[PBEsol + dilute-defect thermodynamics] Al3Lu in Pm-3m, Lu vacancy (remark: the same calculation in r2SCAN missed its lab check on diffusion in compounds): effective defect formation energy E_f,eff from the local Arrhenius slope of concentration at 300 °C, stoichiometric compound = 1.35 eV, effective defect formation energy E_f,eff from the local Arrhenius slope of concentration at 300 °C, off-stoichiometric with 0.2 at.% excess Al = 0.15 eV, effective defect formation energy E_f,eff from the local Arrhenius slope of concentration at 300 °C, off-stoichiometric with 0.2 at.% excess Lu = 2.90 eV
[r2SCAN+rVV10] polar Pca2₁ phase of Hf0.5Zr0.5O2 with 6.25 cat.% Al and 6.25 cat.% Ta, (001) film at -2% biaxial strain, one quasi-random Hf14Zr14Al2Ta2O64 cell, single domain, axis 1 the long one and 3 along the polarization as counted from fluorite: clamped-ion piezoelectric constant e33 = 0.62 C m⁻², relaxed-ion minus clamped-ion piezoelectric constant e33 = -1.49 C m⁻², clamped-ion elastic stiffness C33 = 457 GPa